Q: What does r²SCAN+rVV10//rev-vdW-DF2 give for the decomposition of surface-bound CF₄ to surface-bound CF₃ and fluorine adatom on Ru(0001) (remark: the same calculation in rev-vdW-DF2 missed its lab check)?
A: The activation barrier relative to the adsorbed reactant is 1.63 eV and the apparent activation energy relative to the gas-phase reactant is 1.40 eV.

Q: What does RPBE on rescaled r²SCAN geometries give for the interstitial-interstitial B–O complex in aluminum (space group Fm3̄m) (supercell of 108 sites, d(B–O) = 5.19 Å, no host neighbors in common, CN(B–Al) = 6, CN(O–Al) = 4) (remark: not checked against measurements; takes r2SCAN's k-mesh correction, which is too large for this functional)?
A: The binding energy (positive for attraction) is 0.025 eV.

Q: What does DD-r²SCAN give for the nitrogen vacancy (VN) in wurtzite aluminum nitride (space group P6₃mc) (μ_tot(q = -1) = 0 μB, μ_tot(q = -2) = 1 μB) (remark: the spin is unsure)?
A: The ΔQ (-1/-2) is 2.93 amu^½ Å and the peak atomic displacement for the -1/-2 charge-state pair is 0.25 Å.

Task: estimate the r2SCAN result for interstitial H near the interface of amorphous HfO2 on amorphous InGaZnO4 (5.6 Å into the amorphous HfO2 from interface 2, bonded to 1 O at charge +1, bonded to 2 Hf at charge -1, Fermi level at the VBM of amorphous InGaZnO4, against H2 molecules) (remark: one site in one model; not checked against measurements).
Answer: defect formation energy E_f for q = +1 -2.30 eV and defect formation energy E_f for q = -1 3.32 eV

Task: estimate the LDA result for ZrO₂ in space group Pca2₁ (No. 29) ((101) film, -3% epitaxial strain) (remark: not checked against measurements).
Answer: unit-cell edge length a 5.218 Å, unit-cell edge b 4.866 Å and c-axis lattice parameter 5.020 Å

Task: estimate the RPBE on rescaled r²SCAN geometries result for a free-standing wire, 0.49 nm across and running along [100], of niobium phosphide (space group I4₁md) (4-atom Nb₂P₂ repeat unit).
Answer: broadened density of states at the Fermi level (E_F in the band gap) 0.0724 states/(eV atom)

Task: estimate the HSE06 result for Fe on Si's site in 4H-SiC (space group P63mc) (4H polytype, hexagonal (h) Si site, charge -1, 5 unpaired electrons).
Answer: iron–carbon distance for the 4 closest carbon neighbors 1.99 Å and stretching force constant between iron and each of its 4 nearest carbon atoms 9.2 eV/Å²

Q: What does ωB97X-D3(BJ) give for a gas-phase intermediate on the protolysis route from TaBr₅ + N₂H₄ to Ta(NH₂NH)Br₄ + HBr (singlet state, with the old H-N and the new Ta-N as its only reacting bonds)?
A: The r(Ta–Br) of the scissile bond is 4.48 Å, the Mayer bond order of the Ta–Br bond broken in the reaction is 0.03, the r(H–N) of the scissile bond is 1.07 Å, the Mayer bond order of the H–N bond broken in the reaction is 0.80, the d(Ta–N) for the bond formed by the reaction is 2.18 Å and the Ta–N Mayer BO (bond made in the reaction) is 1.21.

Q: What does LC-ωPBE-D3(BJ)/SMD//B3LYP-D4 give for the aqueous oxidation of the Si-C bond of SiF3-CH3 (a cluster model of a low-k organosilicate) by H2O2 with F⁻ (3 further explicit waters, etchant at 1 mol/L, its parts already together, multistep oxidation) (remark: this method missed its lab check; the change with temperature is unreliable)?
A: The log10(k_Eyring/s⁻¹) per bond at 80 °C with 1 mol/L pre-associated etchant is -11.3.

Q: What does r²SCAN on r²SCAN+rVV10 geometries give for a Ge atom (bonded to 4 H, and to 2 Si and 2 Ti of the surface) of intact adsorbed GeH4 on clean (001) face of TiSi₂ in the C54 structure (adsorbate coverage of 0.64 per nm²) (remark: the thin slab distorts; the surface is metastable, as it has a lower form; partly dissociated, with a bond stretched by over 18%; at best metastable, as a reacted form is lower)?
A: The Bader charge on Ge in the ground state is 0.96 e, the atoms-in-molecules (AIM) charge on Ge with the core vacancy present and its charge counted is 0.83 e and the ΔN_Bader of the adsorbate (core-hole state minus ground state, overestimates charge transfer) is 0.87.

Q: What does PBEsol give for the band of the symmetric N-C stretch of CH3 bonded to N (mixed with the rock of CH3 bonded to N; one mode per cell) at the reacting site after the step SiMe3(NMe2) → SiMe3* + NMe2* on adsorbate-free (0001) surface of the α polymorph of Al₂O₃ (1.4 nm² per periodic cell) (remark: the product may have lower forms)?
A: The d_avg of the bonds involved in the stretching mode is 1.441 Å.

Q: What does rev-vdW-DF2 give for MoO₂(ads) → MoO(ads) + O(ads) on Mo(110) at an O precoverage of 10.7 nm⁻² (slab cell with a surface area of 1.12 nm²) (remark: this method missed its lab check on clean surfaces' barriers; the layer rearranges into a higher form than its reference, and a lower one may exist; the layer has a lower arrangement that the search missed; the barrier may be too high, as the path starts above the reactants' lowest state; the saddle has no imaginary mode on a rigid slab; the barrier may be too low, as DFT didn't follow the whole path)?
A: The activation barrier relative to the adsorbed reactant is 0.88 eV.

Task: estimate the HSE06 (partly with r²SCAN force constants) + T-matrix and Boltzmann transport result for Nb on Mg's site in MgO (space group Fm-3m) (charge +3, no free-carrier scattering, 1e20 defects/cm³, 300 K, relaxation-time approximation) (remark: the same calculation in r2SCAN missed its lab check on dopants that give free carriers; the defect's scattering is probably a little low).
Answer: phonon frequency at 50% cumulative lattice thermal conductivity 5.5 THz and phonon mean free path ℓ at which the normalised accumulated κ is 50% 30 nm

Q: What does RPBE ΔSCF on r²SCAN+rVV10 geometries give for an F atom (bonded to 2 W of the surface) of reacted ClF3 (split into Cl (on W) and 3 × F (on W)) on W(110) (clean surface) (adsorbate coverage of 0.88 per nm²) (remark: not checked against measurements; other products may be lower)?
A: The F 1s binding energy shift relative to the average over inequivalent F atoms bonded to Cl in gas-phase ClF₃, with the adsorbate-free surface's work function added is -3.83 eV.

Task: estimate the harmonic transition-state theory on rev-vdW-DF2 result for the reaction CH3C* → CH3* + C* on Si-terminated ZrSi2(021) (axes c < a < b) (remark: this method missed its lab check on barriers).
Answer: log10 of the forward rate constant in s⁻¹ at 200 °C -3.0, log10 of the forward rate constant in s⁻¹ at 300 °C -0.2, log10 of the forward rate constant in s⁻¹ at 400 °C 1.7 and log10 of the reverse rate constant in s⁻¹ at 300 °C, per site at unit coverages -4.4

Task: estimate the r2SCAN result for an In atom (bonded to 5 O; to 6 O without the defect; 2.32 Å from the defect) at an O vacancy (charge +2; the missing O was bonded to 2 In, 1 Ga and 1 Zn; nearest metals Ga at 2.2 Å, In at 2.3 Å, In at 2.6 Å, Zn at 3.7 Å and Zn at 3.7 Å) in amorphous InGaZnO4 of low density (5.53 g/cm³) (remark: such values missed their lab check, which had only other elements; a learned potential made the glass; includes a lasting rearrangement of the glass).
Answer: ¹¹⁵In nuclear quadrupole coupling constant (C_Q) 123 MHz and asymmetry parameter of the nuclear quadrupole interaction 0.80

Task: estimate the r²SCAN+rVV10 result for the band of the N-H stretch of hydrogen-bonded NH bonded to two Si (9 modes per cell) on β-Si₃N₄(0001) surface terminated with 6.0 OH and 6.0 NH per nm² (1.5 nm² per periodic cell).
Answer: d_avg of the bonds involved in the stretching mode 1.021 Å, Cartesian IFC between the bonded atoms in the bond direction 38.4 eV/Å² and d_HB(H···O) 2.20 Å

Task: estimate the r2SCAN result for S substituting for Ru at the Σ5 (210)[001] symmetric tilt grain boundary in RuAl with the CsCl structure (on a Ru site at a distance of 0.4 Å from the grain boundary plane, 1 solute atom per 1.19 nm² of boundary) (remark: not checked against measurements; the solute relaxes over 1 Å off that site).
Answer: E_seg vs. substitutional solute in bulk RuAl (E_seg < 0: segregation favored) -0.71 eV

Q: What does one-shot HSE06 on r²SCAN+rVV10 orbitals and geometries give for a free-standing (210) slab of antipolar orthorhombic (Pbca) HfO₂ with 8 cation layers (hkl relative to a 10.0 Å × 5.2 Å × 5.0 Å cell, unpassivated) (remark: this method missed its lab check; the k-mesh can miss a band edge)?
A: The bulk-referenced ionization potential (average of the two surfaces) is 7.15 eV.

Task: estimate the r²SCAN+rVV10 result for an SnS-type monolayer of SnS (at +2% biaxial strain, in a form with no polar shift, on the polar form's lattice) (remark: not checked against measurements).
Answer: ΔE vs. the polar structure 183.50 meV per 4-atom cell

Task: estimate the B2GP-PLYP-D3(BJ)//ωB97X-D3(BJ) result for the gas-phase dissociative ionization e⁻ + InMe(NCO) → InMe⁺ + NCO + 2 e⁻ (remark: not checked against measurements).
Answer: thermochemical threshold at 0 K 10.02 eV

Q: What does PBE0-D3(BJ)//ωB97X-D3(BJ) give for the gas-phase dissociation In(C5Me5)Me → In(C5Me5) + CH3 (remark: not checked against measurements)?
A: The D_0 is 0.34 eV.

Task: estimate the optB88-vdW//rev-vdW-DF2 result for the loss of one H atom from adsorbed CH₃NH₂ to the Al/Ni-terminated NiAl(110) surface, leaving CH₂NH₂* and H* (remark: the same calculation in rev-vdW-DF2 missed its lab check).
Answer: activation barrier relative to the adsorbed reactant 1.52 eV and apparent activation energy relative to the gas-phase reactant 0.41 eV

Task: estimate the PBEsol + spin-orbit coupling + Landauer transport result for the Σ21 (4-21)[11-2] symmetric tilt grain boundary in rock-salt TaC (remark: the same calculation in r2SCAN missed its lab check on pure metals' clean boundaries).
Answer: AR 1.76 fΩ m², 1 − T̄ (T̄ = mean electron transmission probability) 65.4 % and Landauer–Büttiker conductance per unit area 0.3715 ×10¹⁵ S/m²

Task: estimate the r2SCAN result for a Zn atom (bonded to 4 O; 3.61 Å from the defect) at interstitial H (charge -1; as H on metal; nearest metals Zn at 1.6 Å, Zn at 1.7 Å, Zn at 2.7 Å, Zn at 2.8 Å and In at 2.8 Å) in amorphous indium zinc oxide with an atomic In:Zn ratio of 1:5 (remark: such values missed their lab check; a learned potential made the glass; usually not the lowest form at this charge).
Answer: ⁶⁷Zn quadrupolar coupling constant C_Q 24.5 MHz and asymmetry parameter of the nuclear quadrupole interaction 0.88

Task: estimate the r²SCAN-D4//ωB97X-D3(BJ) result for the gas-phase dissociative electron attachment e⁻ + Ta(OMe) → Ta + OCH3⁻ (remark: not checked against measurements; includes a large, rough spin-orbit shift; an atom's spin-orbit lowering may be too small).
Answer: thermochemical threshold at 0 K 2.90 eV

Task: estimate the r2SCAN result for W on Cd's site in zinc-blende CdS (space group F-43m) (remark: the spin is unsure).
Answer: unpaired-spin count for q = +4 0.0, unpaired-spin count for q = +3 1, unpaired-spin count for q = +2 2, W local moment for q = +3 (PAW sphere) 0.74 μB and W local moment for q = +2 (PAW sphere) 1.48 μB

Q: What does LAK on r²SCAN geometries give for an O atom (bonded to 3 In; 2.97 Å from the defect) at interstitial H (charge -1; as H on metal; nearest metals In at 1.8 Å, Ga at 2.3 Å, Ga at 2.7 Å, Zn at 2.8 Å and Zn at 3.0 Å) in amorphous phase of In-Ga-Zn-O with 4:2:3 cation stoichiometry (remark: such values missed their lab check; a learned potential made the glass; usually not the lowest form at this charge)?
A: The nuclear quadrupole coupling constant C_Q of ¹⁷O is 4.94 MHz.

Q: What does ωB97M-V//ωB97X-D3(BJ) give for dissociative electron attachment to gas-phase GeH(OH)₃ yielding Ge(OH)₃⁻ + H (remark: not checked against measurements)?
A: The thermochemical threshold at 0 K is 0.93 eV.

Task: estimate the LAK on r²SCAN geometries result for an O atom (bonded to 1 In and 3 Zn; 3.61 Å from the defect) at an O vacancy (charge 0; the missing O was bonded to 4 In; nearest metals In at 1.9 Å, In at 2.1 Å, In at 2.2 Å, In at 2.4 Å and Zn at 3.5 Å) in amorphous indium zinc oxide with an atomic In:Zn ratio of 1:1 (remark: such values missed their lab check; a learned potential made the glass; it may ionize in a larger cell; the sign means little, as η is near 1).
Answer: nuclear quadrupole coupling constant C_Q of ¹⁷O -3.03 MHz

Q: What does ωB97X-D3(BJ) give for gaseous PbO2⁻ (doublet, anion of: lead dioxide)?
A: The ZPVE is 0.074 eV.

Q: What does rev-vdW-DF2//r²SCAN+rVV10 give for the reaction Ru(acac)2(CO)2 → Ru(acac)(CO)2* + acac* (Ru(acac)2(CO)2 = bis(acetylacetonato)dicarbonylruthenium) on amorphous Ta2O5 with 4.7 OH per nm² (1.27 nm² cell) (remark: r2SCAN+rVV10 missed its lab check on barriers; from a constrained structure, not a true saddle; one patch of a glass that a learned potential made; the slab has a lower form)?
A: The transition-state level, with the zero of energy at the separated reactants is 0.56 eV.